Calculated properties

Q: What does GGA-PBEsol give for VSnTe4 (P3m1)?
A: The net magnetization is 0.26 μB/atom.